- ZnAl2SeTe3 [P1]: PET-MAD-S 1.6+D3(BJ) (machine-learned potential) Hill shear modulus 23.83 GPa, polycrystalline Young's modulus (Hill) 58.95 GPa, isotropic Poisson ratio (VRH) 0.237, aggregate compressional wave velocity VP 3.786 km s⁻¹, speed of sound (shear waves, polycrystal) 2.223 km s⁻¹, Debye temperature ΘD from the average sound velocity 239.9 K
- molybdenum gallium carbide (Mo2GaC) [R3m]: GGA-PBEsol mean density of states in a window of roughly ±0.2 eV centred on EF 0.523 states/eV per atom, average vF 4.555 10⁵ m/s, Hill shear modulus 121.2 GPa, polycrystalline Young's modulus (Hill) 305.9 GPa, elastic stiffness c11 351.9 GPa, elastic stiffness c12 107.5 GPa